DFT results

1. CuO(101) surface in P4_2/mmc, tetragonal, 5.0 Å film: CHGNet 0.3.0 (machine-learned potential) surface energy 0.44 J/m^2